Simulation summary

Task: estimate the r²SCAN result for an O atom (bonded to 3 In and 1 Ga; 2.83 Å from the defect) at an O vacancy (charge 0; the missing O was bonded to 2 In and 1 Ga; nearest metals Ga at 1.6 Å, In at 1.7 Å, In at 2.5 Å, In at 3.5 Å and In at 3.5 Å) in amorphous InGaZnO4 (cooled at 270 K/ps) (remark: such values missed their lab check; a learned potential made the glass).
Answer: C_Q(¹⁷O) -2.82 MHz and quadrupolar asymmetry 0.69